DFT results

intermetallic BaAu$_{4}$Sn in F$\bar{4}$3m by r²SCAN => theoretical density 12.80 g/cm3, nearest-neighbor distance averaged over all atoms 3.039 angstrom, a-axis lattice constant 8.153 angstrom, average nearest-neighbor distance at the 16-coordinate Ba site 3.419 angstrom
intermetallic Sc$_{4}$PtAu$_{2}$Ga in R$\bar{3}$m by r²SCAN => theoretical density 9.235 g/cm3, nearest-neighbor distance averaged over all atoms 2.840 angstrom, a-axis lattice constant 4.741 angstrom, lattice parameter c 23.24 angstrom, average nearest-neighbor distance at the 14-coordinate Au site 3.103 angstrom
Zr$_{2}$Sn$_{2}$S$_{7}$Se in P3m1 by r2SCAN+D3(BJ) => theoretical density 4.303 g/cm3, nearest-neighbor distance averaged over all atoms 2.580 angstrom, a-axis lattice constant 3.686 angstrom, lattice parameter c 23.73 angstrom, average nearest-neighbor distance at the 6-coordinate Zr site 2.566 angstrom
Ag$_{2}$LiSbSe$_{4}$ in I$\bar{4}$2m by GGA-PBEsol => theoretical density 5.193 g/cm3, nearest-neighbor distance averaged over all atoms 2.558 angstrom, a-axis lattice constant 6.001 angstrom, lattice parameter c 11.73 angstrom, average nearest-neighbor distance at the 4-coordinate Se site 2.579 angstrom
Ba2ZnAg3Sn4 in P-4m2 by r²SCAN => theoretical density 7.119 g/cm3, nearest-neighbor distance averaged over all atoms 2.975 angstrom, a-axis lattice constant 4.754 angstrom, lattice parameter c 11.75 angstrom, average nearest-neighbor distance at the 4-coordinate Zn site 2.797 angstrom
intermetallic Nb$_{2}$AuAl in I4/mmm by r²SCAN => theoretical density 10.14 g/cm3, nearest-neighbor distance averaged over all atoms 2.754 angstrom, a-axis lattice constant 3.895 angstrom, lattice parameter c 8.847 angstrom, average nearest-neighbor distance at the 12-coordinate Nb site 2.883 angstrom
Sr$_{4}$SnGeO$_{8}$ in Cmmm by r²SCAN => theoretical density 5.710 g/cm3, nearest-neighbor distance averaged over all atoms 2.094 angstrom, a-axis lattice constant 5.573 angstrom, unit-cell parameter b 12.55 angstrom, lattice parameter c 5.571 angstrom, average nearest-neighbor distance at the 6-coordinate Sn site 2.045 angstrom
CaMoS$_{4}$ (calcium molybdenum sulfide) in I4$_{1}$/a by HSE => theoretical density 3.002 g/cm3, nearest-neighbor distance averaged over all atoms 2.306 angstrom, a-axis lattice constant 6.167 angstrom, lattice parameter c 15.37 angstrom, S-site bond distance averaged over the first neighbor shell 2.179 angstrom
epsilon-Co in P4$_{1}$32, (110) biaxial strain, ε = -4.5% by GGA-PBEsol => theoretical density 9.662 g/cm3, nearest-neighbor distance averaged over all atoms 2.269 angstrom, min. Co–1NN distance 2.186 angstrom, largest Co–ligand distance in the first coordination shell 2.670 angstrom, relative change in the (110) interplanar spacing 4.762 %; vs measured: unstrained Co (α): density = 8832 kg/m³
RuPt$_{2}$PdSi$_{4}$ (ruthenium platinum palladium silicide) in Pm by r²SCAN => theoretical density 10.05 g/cm3, nearest-neighbor distance averaged over all atoms 2.417 angstrom, a-axis lattice constant 5.481 angstrom, unit-cell parameter b 3.500 angstrom, lattice parameter c 6.113 angstrom, β (conventional cell) 90.55 deg
C$_{6}$H$_{4}$ClAs$_{3}$ in P$\bar{1}$ by rVV10 => theoretical density 2.682 g/cm3, nearest-neighbor distance averaged over all atoms 1.364 angstrom, a-axis lattice constant 7.155 angstrom, unit-cell parameter b 7.969 angstrom, lattice parameter c 8.577 angstrom, As-site bond distance averaged over the first neighbor shell 1.966 angstrom
Ba2Cu4Sn3Bi in P-4m2 by r²SCAN => theoretical density 7.537 g/cm3, nearest-neighbor distance averaged over all atoms 2.866 angstrom, a-axis lattice constant 4.707 angstrom, lattice parameter c 10.88 angstrom, Cu-site bond distance averaged over the first neighbor shell 2.724 angstrom